Calculated properties

Formula  Symmetry  Functional  Hole effective mass (harmonic mean over directions) [mₑ]
CdH2O4Ti  No. 6  DFT (LDA)  1.003